r2SCAN gives W at the Σ5 [001] symmetric tilt grain boundary with (310) boundary plane in fcc Cu (on Cu sites, solute coverage 4.95 atoms/nm²) a shortest W-Cu distance of 2.63 Å, a Bader charge of the W solute of 0.72 e and an expansion normal to the boundary, relative to the clean one of 0.10 Å.